Simulation summary

compound; space group; method; remark; mixing energy relative to CuNbO3 and AgNbO3 in the P21/c structure [meV/atom]
CuAgNb2O6; P2_1; PBEsol+U; doubtful: it includes the strain energy of another functional's geometry; 14.24